Crystal	Space group	System	Theory	Remark	Substitution energy [eV]
AlIn	R-3m	Si substituting for In, 1 in 16	PBE	-	0.50
SnGe2N4	#74	oxygen-on-nitrogen substitution (ON) (next to 3 Ge and 1 Sn), 1/16 substitution	SevenNet-l3i5 (machine-learned potential)	-	-1.99
Cd2BaP2	#164	sulfur-on-phosphorus substitution (SP), 1/12 substitution	PBEsol	-	-0.41
Sn2Si3C2Ge3	#8	gallium-on-tin substitution (GaSn) (3-fold site), 1/6 substitution	RPBE	doubtful: it includes the strain energy of another functional's geometry	-0.57
rocksalt InN	#225	lead-on-indium substitution (PbIn), 1/16 substitution	SevenNet-l3i5 (machine-learned potential)	-	1.60
PbAu2P2	#63	cadmium-on-gold substitution (CdAu) (2-fold site), 1/12 substitution	r2SCAN	-	0.54
Au3Rb2KSb2	#166	strontium-on-potassium substitution (SrK), 1/4 substitution	PET-MAD-S 1.6 (machine-learned potential)	-	-0.07
hexagonal GeO2	-	boron-on-germanium substitution (BGe), 1/9 substitution	LDA	doubtful: it includes the strain energy of another functional's geometry	-0.19